Formula & Symmetry & Case & Functional & Remark & Result \\
\hline
Al2 O6 Pb1 Sn1 & R32, No. 155 & - & TPSS & - & calculated energy gap 0.00 eV \\
Fe2 La1 O6 Sb1 & R32, No. 155 & - & DFT (r2SCAN) & not the ground state & net spin moment 0.95 μB/atom \\
Fe1 Pt2 & I4/mmm, No. 139 & - & DFT (PBEsol) & - & volume per atom 13.9 Å3/atom \\
Re1 S2 Se2 Sn1 & P3m1, No. 156 & - & DFT (LDA) & - & DOS within ~0.2 eV of E$_F$ 0.545 states/eV per atom \\
CaCl2-type calcium dibromide & - & uniaxial strain ε = -0.5% along [010] & DFT (PBE) & - & m$_e$* 0.80 m_e \\
Bi1 S2 Sb3 Te4 & Cm, No. 8 & uniaxial strain ε = -0.8% along [100] & PET-MAD-S 1.6+D3(BJ) (machine-learned potential) & - & strain energy 0.161 meV/atom; σ (uniaxial, tension positive) -0.218 GPa \\
Ge1 O6 Si2 & C2, No. 5 & (001) plane strained biaxially by -3% & DFT (PBEsol) & doubtful & hole conductivity effective mass (directional harmonic mean) 2.551 m_e \\
Hf1 Si2 Ta1 & Pmmn, No. 59 & constrained to the ZrHfSi$_2$ lattice & DFT (PBEsol) & - & calculated energy gap 0.00 eV \\
Au1 I6 In1 K2 & P4/mmm, No. 123 & external pressure of 6 GPa & PBE+D3(BJ) & doubtful & DOS within ~0.2 eV of E$_F$ 0.099 states/eV per atom \\
Si4C3Ge & Pmm2 & - & DFT (LDA) & - & DOS within ~0.2 eV of E$_F$ 0.116 states/eV per atom \\
ordered InP$_{0.625}$As$_{0.375}$ & Pm, No. 6 & - & SevenNet-l3i5 (machine-learned potential) & - & E$_f$ -0.23 eV per atom \\
BaCd2S3 & Cmmm & at 2 GPa & DFT (PBEsol) & - & longest Ba–X distance (X = first-shell neighbor) 3.258 angstrom; relative volume variation -5.317 % \\